{"compound": "Au2CuAlTe4", "space_group": "C2", "method": "MS-B86bl", "electronic DOS in a window of about ±0.4 eV centered on the Fermi energy [states/eV per atom]": 0.529}
{"compound": "Mn15Co", "space_group": "Cmmm", "method": "PBEsol", "remark": "doubtful", "electronic DOS in a window of about ±0.4 eV centered on the Fermi energy [states/eV per atom]": 1.315, "DOS spin polarization near E_F [%]": 3.22, "Hill shear modulus [GPa]": 80.14, "VRH-averaged elastic modulus E [GPa]": 197.0, "largest single-site spin moment (m_max) [μ_B]": 1.267, "ν_VRH": 0.229}
{"compound": "Mo3HfSe2Te6", "space_group": "P3m1", "method": "HSE06", "electronic DOS in a window of about ±0.4 eV centered on the Fermi energy [states/eV per atom]": 0.128}
{"compound": "Cd2RbCsSbAs", "space_group": "P4mm", "method": "LDA", "electronic DOS in a window of about ±0.4 eV centered on the Fermi energy [states/eV per atom]": 0.104}
{"compound": "Ta7Pt6", "space_group": "R-3m", "system": "-1.5% uniaxial strain along [11-20], other dimensions held", "method": "PBEsol", "electronic DOS in a window of about ±0.4 eV centered on the Fermi energy [states/eV per atom]": 0.684, "energy relative to the unstrained structure [meV/atom]": 6.103, "longitudinal stress in uniaxial tension (+) or compression (−) [GPa]": -8.097}
{"compound": "vanadium cobalt germanide VCoGe", "space_group": "Pnma", "system": "(001) in-plane biaxial strain of -1.6%", "method": "optB88-vdW", "remark": "doubtful: the average over energy may be far from the value at the Fermi level itself, and can even change the other way", "electronic DOS in a window of about ±0.4 eV centered on the Fermi energy [states/eV per atom]": 0.901}
{"compound": "Ta-Cr compound Ta11Cr", "space_group": "Cmmm", "system": "(100) in-plane biaxial strain of +1.6%", "method": "vdW-DF3-opt1", "electronic DOS in a window of about ±0.4 eV centered on the Fermi energy [states/eV per atom]": 1.276}
{"compound": "Mg-Hf-Ni compound MgHf2Ni9", "space_group": "P4/mmm", "system": "+2.4% biaxial (001) strain at constant perpendicular cell length", "method": "r²SCAN", "electronic DOS in a window of about ±0.4 eV centered on the Fermi energy [states/eV per atom]": 0.613, "DOS spin polarization near E_F [%]": -39.22, "largest single-site spin moment (m_max) [μ_B]": 0.539, "mean in-plane normal stress in the tension-positive convention [GPa]": 8.554}
{"compound": "C8H6N2O2Te4", "space_group": "P-1", "system": "under 8 GPa pressure", "method": "LDA", "electronic DOS in a window of about ±0.4 eV centered on the Fermi energy [states/eV per atom]": 0.050}
{"compound": "Ni-Pd-Zn compound NiPdZn10", "space_group": "Imm2", "system": "uniaxially strained by +2.25% along [010]", "method": "LDA", "electronic DOS in a window of about ±0.4 eV centered on the Fermi energy [states/eV per atom]": 0.287}
{"compound": "zirconium titanium silicide Zr3Ti2Si3", "space_group": "Cmcm", "system": "(100) in-plane biaxial strain of -1%", "method": "PBEsol", "electronic DOS in a window of about ±0.4 eV centered on the Fermi energy [states/eV per atom]": 0.818, "energy relative to the unstrained structure [meV/atom]": 1.700, "mean in-plane normal stress in the tension-positive convention [GPa]": -1.659}
{"compound": "NbWSSe3", "space_group": "C2/m", "method": "rev-vdW-DF2", "electronic DOS in a window of about ±0.4 eV centered on the Fermi energy [states/eV per atom]": 0.582}
{"compound": "RhSn2", "space_group": "Cmce", "system": "+2% biaxial strain in the (010) plane", "method": "HSE12", "electronic DOS in a window of about ±0.4 eV centered on the Fermi energy [states/eV per atom]": 0.274, "energy relative to the unstrained structure [meV/atom]": 10.31, "mean in-plane normal stress in the tension-positive convention [GPa]": 3.964}
{"compound": "Ga3B5N6Sb2", "space_group": "Pm", "system": "at 5 GPa", "method": "PBEsol", "electronic DOS in a window of about ±0.4 eV centered on the Fermi energy [states/eV per atom]": 0.140}
{"compound": "Ag3Pd3CaSr2Ba3", "space_group": "C2", "system": "(100) in-plane biaxial strain of +2%", "method": "r²SCAN", "electronic DOS in a window of about ±0.4 eV centered on the Fermi energy [states/eV per atom]": 0.486, "energy relative to the unstrained structure [meV/atom]": 4.481, "mean in-plane normal stress in the tension-positive convention [GPa]": 1.114}
{"compound": "Rh-Pd-In compound RhPdIn2", "space_group": "P4/mmm", "system": "P4/mmm ordering, 67% unlike pairs", "method": "rVV10", "remark": "doubtful", "electronic DOS in a window of about ±0.4 eV centered on the Fermi energy [states/eV per atom]": 0.515, "ΔE relative to the Fm-3m configuration [meV/atom]": -10.79}
{"compound": "cobalt ruthenium nickel silicide Co3RuNi4Si4", "space_group": "P-1", "method": "r2SCAN-L", "electronic DOS in a window of about ±0.4 eV centered on the Fermi energy [states/eV per atom]": 0.799}
{"compound": "MnNi5Ga6", "space_group": "Immm", "system": "+1% biaxial strain in the (001) plane", "method": "PBEsol", "remark": "not the ground state", "electronic DOS in a window of about ±0.4 eV centered on the Fermi energy [states/eV per atom]": 0.564, "DOS spin polarization near E_F [%]": -5.12, "largest single-site spin moment (m_max) [μ_B]": 1.966, "energy relative to the unstrained structure [meV/atom]": 1.684, "mean in-plane normal stress in the tension-positive convention [GPa]": 2.244}
{"compound": "Ti5Ru6", "space_group": "Immm", "system": "-2% biaxial strain in the (100) plane", "method": "PBEsol", "electronic DOS in a window of about ±0.4 eV centered on the Fermi energy [states/eV per atom]": 0.692, "energy relative to the unstrained structure [meV/atom]": 13.37, "mean in-plane normal stress in the tension-positive convention [GPa]": -7.092}
{"compound": "Y6Ir3CoNi2Zn3", "space_group": "Imm2", "system": "-2.25% uniaxial strain along [001]", "method": "LDA", "electronic DOS in a window of about ±0.4 eV centered on the Fermi energy [states/eV per atom]": 0.689}
{"compound": "Pd3TiTeSe7", "space_group": "Cm", "system": "on the lattice of Pt3TiTeSe7", "method": "rev-vdW-DF2", "electronic DOS in a window of about ±0.4 eV centered on the Fermi energy [states/eV per atom]": 0.406}
{"compound": "potassium lanthanum manganese oxide KLa2MnO5", "space_group": "Immm", "system": "parallel spins", "method": "SOGGA", "electronic DOS in a window of about ±0.4 eV centered on the Fermi energy [states/eV per atom]": 0.193, "DOS spin polarization near E_F [%]": 84.81, "largest single-site spin moment (m_max) [μ_B]": 3.576}
{"compound": "Fe-Co-Cu-Au compound Fe2Co2Cu5Au3", "space_group": "Cm", "system": "-1.5% biaxial (001) strain at constant perpendicular cell length", "method": "HSE12s", "electronic DOS in a window of about ±0.4 eV centered on the Fermi energy [states/eV per atom]": 0.234, "DOS spin polarization near E_F [%]": -8.81, "largest single-site spin moment (m_max) [μ_B]": 3.497}
{"compound": "VWMoPd", "space_group": "P4/nmm", "method": "r²SCAN", "electronic DOS in a window of about ±0.4 eV centered on the Fermi energy [states/eV per atom]": 0.683, "ΔE relative to the I4mm configuration [meV/atom]": 45.78}
{"compound": "NiGe2P3", "space_group": "Cm", "system": "on the lattice of NiSi2P3", "method": "PBEsol", "electronic DOS in a window of about ±0.4 eV centered on the Fermi energy [states/eV per atom]": 0.254}
{"compound": "AlGaNSb", "space_group": "Pmc2_1", "method": "PBEsol", "electronic DOS in a window of about ±0.4 eV centered on the Fermi energy [states/eV per atom]": 0.231}
{"compound": "Sn7SiC4", "space_group": "P3m1", "method": "r²SCAN", "electronic DOS in a window of about ±0.4 eV centered on the Fermi energy [states/eV per atom]": 0.266}
{"compound": "RuCoNi2Si8", "space_group": "R-3m", "method": "r2SCAN+rVV10+SOC", "electronic DOS in a window of about ±0.4 eV centered on the Fermi energy [states/eV per atom]": 0.247}
{"compound": "Cr2Pd3Pt3", "space_group": "Fmmm", "method": "HSE06", "remark": "not the ground state", "electronic DOS in a window of about ±0.4 eV centered on the Fermi energy [states/eV per atom]": 0.634, "DOS spin polarization near E_F [%]": -21.99, "largest single-site spin moment (m_max) [μ_B]": 3.636}
{"compound": "Ti5Pb3", "space_group": "P63/mcm", "system": "+2.4% uniaxial strain along [0001], other dimensions held", "method": "mBEEF", "electronic DOS in a window of about ±0.4 eV centered on the Fermi energy [states/eV per atom]": 0.982}
{"compound": "Ir-Ni-Ag-Al compound IrNi3Ag6Al2", "space_group": "P3m1", "system": "constrained to the IrNi3Cu6Al2 lattice", "method": "r2SCAN+rVV10", "electronic DOS in a window of about ±0.4 eV centered on the Fermi energy [states/eV per atom]": 0.396}
{"compound": "titanium gallium oxide Ti7Ga2O6", "space_group": "C2/m", "method": "TM", "electronic DOS in a window of about ±0.4 eV centered on the Fermi energy [states/eV per atom]": 0.421}